Compound	System	Method	Density of states within about 0.2 eV of the Fermi energy [states/eV per atom]	Average electron speed at the Fermi level [10⁵ m/s]	Half-trace of the in-plane stress tensor (compression negative) [GPa]
hcp Ru	-1.6% isotropic strain within the (0001) plane	PBEsol	0.745	7.303	-12.73